Q: What does HSE give for Au on Si's site next to interstitial Na in diamond cubic Si [Fd-3m] (net spin 0 μB at charge 0 and 1 μB at charge -1, in a metastable form at charge 0) (remark: the spin is unsure; a lower electronic state was found; such energies were too low in their lab check)?
A: The E_em for electron capture at q = 0 (vertical, if radiative) is 0.30 eV, the E_opt (vertical), electron photoionization to the conduction band from charge -1 is 0.61 eV, the E_em^vert (h⁺ capture, initial q = -1) is 0.53 eV and the vertical photoionisation energy for hole release from charge state 0 is 0.84 eV.

Task: estimate the PBE0-D3(BJ)/SMD//B3LYP-D4 result for OH⁻ attack, with N(CH3)4⁺, on the Si-Si bond of SiF2-Si in water, at an edge site of a ten-atom Si cluster capped with H that models a Si(100) surface (microsolvated by 3 additional H2O, c(preassociated etchant) = 1 mol/L, associative path) (remark: this method missed its lab check; no saddle was found, so a constrained structure stands in for it).
Answer: G_rel of the Si–O bond-forming, H-transfer transition state TS1 (25 °C, zero at separated reactants) 40.8 kJ mol⁻¹

Q: What does LAK on r2SCAN geometries give for an O atom (bonded to 3 Ga; 3.89 Å from the defect) at an O vacancy holding one H (charge -1; as H on metal; the missing O was bonded to 3 Ga; nearest metals Ga at 1.5 Å, Ga at 1.7 Å, Ga at 2.0 Å, Ga at 3.1 Å and Ga at 3.3 Å) in amorphous Ga2O3 (remark: such values missed their lab check; a learned potential made the glass; metals trap two of the electrons)?
A: The ¹⁷O quadrupolar coupling constant C_Q is 5.95 MHz.

Task: estimate the RPBE//rev-vdW-DF2 result for C2(ads) on (Al,Ir)-terminated IrAl(110) with preadsorbed Al (15.6 nm⁻²) (slab cell with a surface area of 1.02 nm²) (remark: the same calculation in rev-vdW-DF2 missed its lab check on clean surfaces; the surface itself rearranges).
Answer: reaction energy of formation from gaseous CH4 and gaseous H2 4.75 eV and change in E_ads with respect to the pristine surface (positive = less strongly bound) 0.61 eV

Q: What does rev-vdW-DF2 give for gaseous Os(C5Me5)(C10H11) (C10H11 has SMILES [CH2-]C(C)=Cc1ccccc1) (from the crystal with space group P21/c, 4 formula units per primitive cell, hypothetical packing copied from the Ru analogue)?
A: The dipole moment magnitude is 2.11 D and the average Os–C bond length is 2.215 Å.

Q: What does r²SCAN give for an H atom (of a hydroxyl; nearest O at 0.969 and 2.34 Å; its O has Ga at 1.87 Å (which has 4 O), Ga at 1.99 Å (5 O)) at interstitial H (charge +1; as a hydroxyl; nearest metals Ga at 2.4 Å, Ga at 2.5 Å, Ga at 2.6 Å, Ga at 3.0 Å and Ga at 3.4 Å) in amorphous ternary oxide containing indium and gallium in a mole ratio of 1 to 5 (remark: such values missed their lab check, which had only other elements; a learned potential made the glass)?
A: The C_Q(²H) is 0.285 MHz and the electric field gradient asymmetry parameter is 0.05.

Task: estimate the GGA-PBEsol result for a 5-atom In cluster on bare RuO2(110) (lowest form found, unreacted with the surface) (remark: the same calculation in r2SCAN+rVV10 missed its lab check; the slab's magnetism may be an artefact).
Answer: energy per atom to break the cluster up completely into isolated adatoms on the surface -0.03 eV, adatom detachment energy (one atom, final state an isolated adatom) -0.07 eV, mean adsorption energy per atom relative to free atoms (positive = exothermic) 3.06 eV and fragmentation energy into adsorbed clusters of 3 and 2 atoms -0.11 eV

Task: estimate the DD-r2SCAN result for a vacancy of B in BN [F-43m] (net spin 3 μB at charge 0 and 2 μB at charge -1) (remark: such values missed their lab check).
Answer: 0 K emission peak width (FWHM) for capture of a CBM electron by the 0 charge state 0.62 eV and emission FWHM at 0 K for hole capture in charge state -1 0.59 eV